Computed values

Compound & Symmetry & System & Theory & Result \\
\hline
O$_{6}$TiVY$_{2}$ (001) & P2$_{1}$/c, No. 14 & terminated by a half-occupied layer of Y$_{2}$O$_{2}$, with 2 O, TiV, 2 O, Y$_{2}$O$_{2}$ and 2 O beneath & r2SCAN+U & sphere-integrated magnetic moment of the topmost vanadium atoms 1.87 Bohr magnetons \\
CaMnSn & P4/nmm & (001) surface, ending in Ca over Sn & r²SCAN & sphere-integrated magnetic moment of the topmost manganese atoms 4.12 Bohr magnetons \\